{"formula": "Si(100)-(2×1), with one NH2 and one H on each dimer, and every NH2 on the same side of the row", "case": "band of the antisymmetric Mo-O stretch of O bonded to Mo (one mode per cell) at the reacting site after the step N-H* + MoO2Cl2 → N-MoO2Cl* + HCl, 1.2 nm² cell", "xc": "r2SCAN+rVV10", "remark": "the product may have lower forms", "avg. bond length (stretching bonds) [angstrom]": 1.700, "k∥ (Cartesian, interatomic, along the bond) [eV/Å²]": 46.3}
{"formula": "amorphous SiO2 with 4.1 OH per nm²", "case": "band of the Si-O stretch of OH bonded to Si (mixed with the motion of the slab's own bonds; bend of OH bonded to Si; 6 modes per cell) at the reacting site before the step O-H* + O-MoCl4* → (O)2MoCl3* + HCl (earlier: MoCl5 binds at O-H and loses Cl as HCl), 1.5 nm² cell", "xc": "rev-vdW-DF2", "remark": "one small patch, and a learned potential made the glass", "avg. bond length (stretching bonds) [angstrom]": 1.629}